Computed values

1. MoSSe (P63mc): PBE+D3(BJ) lattice parameter along the a axis 3.210 Å, cell length c 12.36 Å, D_calc 6.233 g/cm^3, mean NN distance 2.443 Å, shortest Se–neighbor distance in the first coordination shell 2.523 Å, largest Se–ligand distance in the first coordination shell 2.523 Å